DFT results

Calculations on K<sub>2</sub>TaSbO<sub>6</sub> [P4/mmm] with GGA-PBE yield a volume of 13.0 Å³ per atom.